Simulation summary

- BaAu2ZnAl (I-4m2): r2SCAN absolute value of the nuclear quadrupole coupling constant of zinc 7.81 MHz, Zn NQR frequency ν_NQR (highest line) 2.34 MHz, EFG Vzz (Al) -1.13 ×10²¹ V/m², (Vxx − Vyy)/Vzz at the Al site 0.00, absolute value of the nuclear quadrupole coupling constant of aluminum 4.01 MHz, Al NQR frequency ν_NQR (highest line) 1.20 MHz
- SrRu₂Ga₂C (#123): r2SCAN absolute value of the nuclear quadrupole coupling constant of ruthenium 52.5 MHz, Ru NQR frequency ν_NQR (highest line) 14.6 MHz, EFG Vzz (Ga) -2.55 ×10²¹ V/m², (Vxx − Vyy)/Vzz at the Ga site 0.00, absolute value of the nuclear quadrupole coupling constant of gallium 10.5 MHz, Ga NQR frequency ν_NQR (highest line) 5.27 MHz
- BaICl (#62): r²SCAN+rVV10 absolute value of the nuclear quadrupole coupling constant of iodine 118 MHz, I NQR frequency ν_NQR (highest line) 35.4 MHz, EFG Vzz (Cl) 1.12 ×10²¹ V/m², (Vxx − Vyy)/Vzz at the Cl site 0.10, absolute value of the nuclear quadrupole coupling constant of chlorine 2.21 MHz, Cl NQR frequency ν_NQR (highest line) 1.11 MHz
- NaBa₄Sb₃O (#140): r²SCAN+rVV10 absolute value of the nuclear quadrupole coupling constant of barium 49.6 MHz, Ba NQR frequency ν_NQR (highest line) 28.5 MHz, EFG Vzz (O) -0.28 ×10²¹ V/m², (Vxx − Vyy)/Vzz at the O site 0.00, absolute value of the nuclear quadrupole coupling constant of oxygen 0.176 MHz, O NQR frequency ν_NQR (highest line) 0.053 MHz